Cr2Ga (space group I4/mmm) / DFT-r2SCAN (remark: doubtful: the cells may be in different spin or electronic states, so their differences needn't come from the stated change) / polycrystalline Young's modulus (Hill): 284.0 GPa
Cr4AlGa (space group P4/mmm), 1 + 1 superlattice / DFT-r2SCAN (remark: doubtful: the cells may be in different spin or electronic states, so their differences needn't come from the stated change) / polycrystalline Young's modulus (Hill): 239.9 GPa